{"compound": "C15 ZrCr2", "space_group": "Fd-3m", "system": "neutral Zr-on-Cr antisite, 24-atom cell", "method": "LAK", "electronic DOS in a window of about ±0.4 eV centered on the Fermi energy [states/eV per atom]": 0.803}
{"compound": "cubic TaRhCoZn", "space_group": "#216", "system": "neutral missing zinc atom, periodic cell with 32 atoms", "method": "PBEsol", "electronic DOS in a window of about ±0.4 eV centered on the Fermi energy [states/eV per atom]": 0.718, "total spin magnetic moment of the cell [μ_B]": 0.000, "maximum atom-resolved spin moment [μ_B]": 0.000}
{"compound": "cubic Sr3Ru4Sn4", "space_group": "#217", "method": "r²SCAN+rVV10", "electronic DOS in a window of about ±0.4 eV centered on the Fermi energy [states/eV per atom]": 0.647}
{"compound": "Cu2ZnAsS4", "space_group": "I-42m", "method": "PBEsol", "electronic DOS in a window of about ±0.4 eV centered on the Fermi energy [states/eV per atom]": 0.320}
{"compound": "TiNb2Mo5", "space_group": "I4/mmm", "system": "Ta substituting for Ti, 1 in 4", "method": "PBEsol", "electronic DOS in a window of about ±0.4 eV centered on the Fermi energy [states/eV per atom]": 0.711}
{"compound": "α-Ta2C", "space_group": "P-3m1", "method": "HSE06", "electronic DOS in a window of about ±0.4 eV centered on the Fermi energy [states/eV per atom]": 0.202}
{"compound": "tetragonal AgCr4MnSe8", "space_group": "#119", "system": "antimony dopant on a selenium site (next to 3 Cr and 1 Mn), on 1 of 16 sublattice sites", "method": "HSE06", "electronic DOS in a window of about ±0.4 eV centered on the Fermi energy [states/eV per atom]": 0.185, "DOS spin polarization near EF [%]": 43.55, "total spin magnetic moment of the cell [μ_B]": 31.06, "maximum atom-resolved spin moment [μ_B]": 4.447}
{"compound": "tetragonal Cs2AgPbCl6", "space_group": "#87", "system": "sulfur dopant on a chlorine site (site 1 of 2), on 1 of 18 sublattice sites", "method": "optPBE-vdW", "electronic DOS in a window of about ±0.4 eV centered on the Fermi energy [states/eV per atom]": 0.300}
{"compound": "rhombohedral Mg5Zn", "space_group": "#155", "system": "aluminum dopant on a zinc site, on 1 of 8 sublattice sites", "method": "PBEsol", "electronic DOS in a window of about ±0.4 eV centered on the Fermi energy [states/eV per atom]": 0.349}
{"compound": "MgPtAl5", "space_group": "P4/mmm", "system": "Ga substituting for Al (11-fold site), 1 in 20", "method": "r2SCAN", "electronic DOS in a window of about ±0.4 eV centered on the Fermi energy [states/eV per atom]": 0.308}
{"compound": "cubic ZrCuGa", "space_group": "#216", "system": "neutral missing zirconium atom, periodic cell with 48 atoms", "method": "r2SCAN", "electronic DOS in a window of about ±0.4 eV centered on the Fermi energy [states/eV per atom]": 0.460}
{"compound": "TaNb2WCo8", "space_group": "P3m1", "system": "neutral Co vacancy (site 2 of 4), 36-atom cell", "method": "HSE06", "electronic DOS in a window of about ±0.4 eV centered on the Fermi energy [states/eV per atom]": 0.485, "DOS spin polarization near EF [%]": -0.81, "total spin magnetic moment of the cell [μ_B]": 49.62, "maximum atom-resolved spin moment [μ_B]": 2.123}
{"compound": "monoclinic TaW3S7Se", "space_group": "#6", "system": "chlorine dopant on a sulfur site (site 5 of 7), on 1 of 28 sublattice sites", "method": "rVV10", "electronic DOS in a window of about ±0.4 eV centered on the Fermi energy [states/eV per atom]": 0.223}
{"compound": "tetragonal ScNbSi", "space_group": "#139", "method": "r2SCAN", "electronic DOS in a window of about ±0.4 eV centered on the Fermi energy [states/eV per atom]": 0.840}
{"compound": "YPd4Al3", "space_group": "R-3m", "method": "PBEsol", "electronic DOS in a window of about ±0.4 eV centered on the Fermi energy [states/eV per atom]": 0.415}
{"compound": "tetragonal Nb3Ru7Ir2", "space_group": "#115", "system": "neutral missing ruthenium atom (site 1 of 4), periodic cell with 48 atoms", "method": "HSE06", "electronic DOS in a window of about ±0.4 eV centered on the Fermi energy [states/eV per atom]": 0.783}
{"compound": "rhombohedral Pt3Cu4Al", "space_group": "#160", "method": "LDA", "electronic DOS in a window of about ±0.4 eV centered on the Fermi energy [states/eV per atom]": 0.554}
{"compound": "Nb2Ge", "space_group": "I4/mcm", "system": "neutral N interstitial, 24-atom cell", "method": "r2SCAN", "electronic DOS in a window of about ±0.4 eV centered on the Fermi energy [states/eV per atom]": 0.607}
{"compound": "orthorhombic CoCuIn", "space_group": "#63", "system": "gold dopant on a cobalt site, on 1 of 8 sublattice sites", "method": "HSE12s", "electronic DOS in a window of about ±0.4 eV centered on the Fermi energy [states/eV per atom]": 0.239, "DOS spin polarization near EF [%]": -1.79, "total spin magnetic moment of the cell [μ_B]": 1.846, "maximum atom-resolved spin moment [μ_B]": 2.032}
{"compound": "rhombohedral MgY2Ni9", "space_group": "#160", "method": "HSE06", "electronic DOS in a window of about ±0.4 eV centered on the Fermi energy [states/eV per atom]": 0.270, "DOS spin polarization near EF [%]": 11.98, "maximum atom-resolved spin moment [μ_B]": 0.732}
{"compound": "1T'-tantalum ditelluride", "method": "LDA", "electronic DOS in a window of about ±0.4 eV centered on the Fermi energy [states/eV per atom]": 0.400}
{"compound": "tetragonal Nb4WCr3N4", "space_group": "#99", "method": "HSEsol", "electronic DOS in a window of about ±0.4 eV centered on the Fermi energy [states/eV per atom]": 0.275}
{"compound": "orthorhombic K3Pt2O4", "space_group": "#63", "system": "neutral missing platinum atom (site 2 of 2), periodic cell with 36 atoms", "method": "HSE06", "remark": "doubtful: the average over energy may be far from the value at the Fermi level itself, and can even change the other way", "electronic DOS in a window of about ±0.4 eV centered on the Fermi energy [states/eV per atom]": 0.193}
{"compound": "hexagonal La2Cu9Mn3As7", "space_group": "#174", "system": "gadolinium dopant on a lanthanum site (18-fold site), on 1 of 4 sublattice sites", "method": "PBEsol", "remark": "not the ground state", "electronic DOS in a window of about ±0.4 eV centered on the Fermi energy [states/eV per atom]": 0.498, "DOS spin polarization near EF [%]": -30.24, "total spin magnetic moment of the cell [μ_B]": 30.15, "maximum atom-resolved spin moment [μ_B]": 6.986}
{"compound": "monoclinic Hf7NbRh2Zn2", "space_group": "#8", "system": "short dopant–dopant distance", "method": "HSE06", "electronic DOS in a window of about ±0.4 eV centered on the Fermi energy [states/eV per atom]": 0.483}
{"compound": "B11 TiAg", "space_group": "#129", "system": "scandium dopant on a titanium site, on 1 of 16 sublattice sites", "method": "MS-PBEl", "electronic DOS in a window of about ±0.4 eV centered on the Fermi energy [states/eV per atom]": 0.523}
{"compound": "Fe6CoNi3", "space_group": "P4mm", "system": "Ag substituting for Fe (site 1 of 6), 16.7% Ag", "method": "WC", "remark": "doubtful: the cells may differ in a second way, such as a distortion that only some of them made, so their differences needn't come from the stated change", "electronic DOS in a window of about ±0.4 eV centered on the Fermi energy [states/eV per atom]": 0.954, "DOS spin polarization near EF [%]": -64.78}
{"compound": "tetragonal NbWMo2Si8", "space_group": "#123", "system": "neutral missing silicon atom (next to 4 Mo, 1 Nb and 5 Si), periodic cell with 48 atoms", "method": "r²SCAN-L", "electronic DOS in a window of about ±0.4 eV centered on the Fermi energy [states/eV per atom]": 0.290}
{"compound": "rhombohedral SrIrRh2Ga4", "space_group": "#166", "system": "barium dopant on a strontium site, on 1 of 4 sublattice sites", "method": "HSE06", "electronic DOS in a window of about ±0.4 eV centered on the Fermi energy [states/eV per atom]": 0.306}
{"compound": "Cu2Al3", "space_group": "P-3m1", "system": "Na substituting for Al (11-fold site), 1 in 27", "method": "r²SCAN+SOC", "electronic DOS in a window of about ±0.4 eV centered on the Fermi energy [states/eV per atom]": 0.233}
{"compound": "Sc2CoAl3", "space_group": "P63/mmc", "system": "neutral Co-on-Sc antisite, 36-atom cell", "method": "r2SCAN", "remark": "doubtful: the cells may be in different spin or electronic states, so their differences needn't come from the stated change", "electronic DOS in a window of about ±0.4 eV centered on the Fermi energy [states/eV per atom]": 0.556}
{"compound": "monoclinic ordered PdBiTe0.5Se0.5", "space_group": "#4", "method": "SCAN", "electronic DOS in a window of about ±0.4 eV centered on the Fermi energy [states/eV per atom]": 0.410}